Simulation summary

At the HSEsol level, tetragonal V2FePd5 (space group I4/mmm) (remark: doubtful: the run may have ended in a false, metastable or unconverged electronic or spin state) shows a cell volume per atom of 13.7 A^3/atom.